Calculated properties

rev-vdW-DF2 predicts that Hf(HN(CH3)2)(N(CH3)2)(NH2)Cp adsorbed on Hf/N-terminated HfN(100) (remark: some starts fell apart, so it may be short-lived) has a shortest bond from adsorbate Hf to surface N of 2.12 Å, a shortest bond from adsorbate Hf to surface Hf of 3.06 Å, a shortest bond from adsorbate N to surface Hf of 2.29 Å, a shortest bond from adsorbate C to surface Hf of 2.38 Å, a longest Hf-N bond length within the adsorbate of 2.56 Å and a longest C-N bond length within the adsorbate of 1.48 Å.